At the r²SCAN+rVV10 level, As2Te3O11 (P-1) (at 300 kelvin) shows a κ-weighted median phonon group velocity for transport along the most conductive direction of 2.0 km/s and a median lifetime of heat-carrying phonons along the direction of highest thermal conductivity of 12 ps.
According to r2SCAN meta-GGA, SrGaAsO (P63mc) (at 300 kelvin) has a κ-weighted median phonon group velocity for transport along the most conductive direction of 1.7 km/s and a median lifetime of heat-carrying phonons along the direction of highest thermal conductivity of 13 ps.
According to r²SCAN+rVV10, vanadium monotelluride (VTe) (P4/nmm) (at 300 kelvin) has a κ-weighted median phonon group velocity for transport along the most conductive direction of 1.5 km/s and a median lifetime of heat-carrying phonons along the direction of highest thermal conductivity of 21 ps.
At the r²SCAN+rVV10 level, PtGe2Te2S2 (C2/m) (at 300 kelvin) shows a κ-weighted median phonon group velocity for transport along the most conductive direction of 1.6 km/s and a median lifetime of heat-carrying phonons along the direction of highest thermal conductivity of 31 ps.
According to r²SCAN+rVV10, thorium nitride bromide (ThNBr) (P4/nmm) (at 300 kelvin) has a median phonon group velocity (heat-carrying modes, minimum-κ direction) of 1.1 km/s and a median τ of heat-carrying phonons along the direction of lowest κ of 12 ps.
According to r²SCAN+rVV10, β-GaS (P63/mmc) (at 600 K) has a median phonon group velocity (heat-carrying modes, minimum-κ direction) of 1.5 km/s and a median τ of heat-carrying phonons along the direction of lowest κ of 44 ps.
At the r²SCAN+U level, γ-MnO(OH) (P21/c) (at 300 K) shows a median phonon group velocity (heat-carrying modes, minimum-κ direction) of 2.7 km/s and a median τ of heat-carrying phonons along the direction of lowest κ of 14 ps.
According to r2SCAN meta-GGA, CaB2C6 (Fmm2) (at 300 kelvin) has a κ-weighted median phonon group velocity for transport along the most conductive direction of 8.9 km/s and a median lifetime of heat-carrying phonons along the direction of highest thermal conductivity of 3.2 ps.
According to r²SCAN+rVV10, β-indium(II) selenide (at 300 kelvin) has a κ-weighted median phonon group velocity for transport along the most conductive direction of 1.3 km/s and a median lifetime of heat-carrying phonons along the direction of highest thermal conductivity of 47 ps.
At the r2SCAN meta-GGA level, Ho2Te4O11 (C2/c) (at 600 kelvin) shows a κ-weighted median phonon group velocity for transport along the most conductive direction of 2.0 km/s and a median lifetime of heat-carrying phonons along the direction of highest thermal conductivity of 5.5 ps.
At the r²SCAN+rVV10 level, RhSbS4 (C2/m) (at 300 kelvin) shows a κ-weighted median phonon group velocity for transport along the most conductive direction of 3.0 km/s and a median lifetime of heat-carrying phonons along the direction of highest thermal conductivity of 26 ps.
At the r2SCAN meta-GGA level, CaBi2O4 (C2/m) (at 300 kelvin) shows a median phonon group velocity (heat-carrying modes, minimum-κ direction) of 1.5 km/s and a median τ of heat-carrying phonons along the direction of lowest κ of 19 ps.
At the r²SCAN+rVV10 level, Sr3In2As4 (Pnnm) (at 300 kelvin) shows a κ-weighted median phonon group velocity for transport along the most conductive direction of 1.8 km/s and a median lifetime of heat-carrying phonons along the direction of highest thermal conductivity of 11 ps.
At the r2SCAN meta-GGA level, Na2NpPuN4 (P2/m) (at 600 kelvin) shows a median phonon group velocity (heat-carrying modes, minimum-κ direction) of 1.7 km/s and a median τ of heat-carrying phonons along the direction of lowest κ of 7.8 ps.
According to r2SCAN meta-GGA, Sr3P3N7 (P2/c) (at 600 kelvin) has a median phonon group velocity (heat-carrying modes, minimum-κ direction) of 2.1 km/s and a median τ of heat-carrying phonons along the direction of lowest κ of 7.8 ps.
According to r2SCAN meta-GGA, Rb2TiTeO6 (R3) (at 300 kelvin) has a median phonon group velocity (heat-carrying modes, minimum-κ direction) of 1.6 km/s and a median τ of heat-carrying phonons along the direction of lowest κ of 8.9 ps.
At the r²SCAN+rVV10 level, AgAlP2S6 (C2) (at 300 K) shows a κ-weighted median phonon group velocity for transport along the most conductive direction of 2.5 km/s and a median lifetime of heat-carrying phonons along the direction of highest thermal conductivity of 5.1 ps.
At the r²SCAN+rVV10 level, GaSiAsSe (P3m1) (at 300 K) shows a κ-weighted median phonon group velocity for transport along the most conductive direction of 2.2 km/s and a median lifetime of heat-carrying phonons along the direction of highest thermal conductivity of 46 ps.
According to r²SCAN+rVV10, Rb2MnCrS4 (Fddd) (at 300 kelvin) has a median phonon group velocity (heat-carrying modes, minimum-κ direction) of 1.2 km/s and a median τ of heat-carrying phonons along the direction of lowest κ of 11 ps.
At the r²SCAN+rVV10 level, CaSn4Te5 (Immm) (at 300 kelvin) shows a median phonon group velocity (heat-carrying modes, minimum-κ direction) of 1.1 km/s and a median τ of heat-carrying phonons along the direction of lowest κ of 2.7 ps.
At the r²SCAN+rVV10 level, NiGeSe3 (C2/m) (at 600 kelvin) shows a κ-weighted median phonon group velocity for transport along the most conductive direction of 2.5 km/s and a median lifetime of heat-carrying phonons along the direction of highest thermal conductivity of 5.2 ps.
At the r²SCAN+rVV10 level, BaAu2SnS4 (I222) (at 600 kelvin) shows a κ-weighted median phonon group velocity for transport along the most conductive direction of 1.1 km/s and a median lifetime of heat-carrying phonons along the direction of highest thermal conductivity of 4.7 ps.
At the r2SCAN meta-GGA level, PdNb2O6 (C2/c) (at 300 kelvin) shows a κ-weighted median phonon group velocity for transport along the most conductive direction of 2.6 km/s and a median lifetime of heat-carrying phonons along the direction of highest thermal conductivity of 8.1 ps.
At the r2SCAN meta-GGA level, AgMgGaF6 (P-31c) (at 300 kelvin) shows a κ-weighted median phonon group velocity for transport along the most conductive direction of 1.6 km/s and a median lifetime of heat-carrying phonons along the direction of highest thermal conductivity of 4.2 ps.